1. tetragonal Al1 As3 In2 [I-4m2]: DFT (PBEsol) volume 26.3 Å³/atom
2. hexagonal Ge1 Si1 [P-6m2], under 1 GPa: GFN1-xTB (tight binding) volume 22.7 Å³/atom
3. orthorhombic Ba2 O9 Sr1 Ti3 [Cmmm], uniaxially strained by -1.2% along [100]: SevenNet-l3i5 (machine-learned potential) volume 12.8 Å³/atom
4. rhombohedral Bi2 Ca1 Pd4 Zr1 [R-3m], +0.5% biaxial strain parallel to (0001): DFT (PBEsol) volume 19.8 Å³/atom
5. hexagonal Al1 C2 Ge1 Ta4 [P-6m2]: SevenNet-l3i5 (machine-learned potential) volume 14.5 Å³/atom
6. cubic Fe1 Pd2 Pt1 [F-43m]: EAM (force field) volume 13.8 Å³/atom
7. cubic Cl1 I1 Pb1 [F-43m]: DFT (PBEsol) volume 33.7 Å³/atom
8. rhombohedral lithium scandate [R-3m]: SevenNet-l3i5 (machine-learned potential) volume 10.4 Å³/atom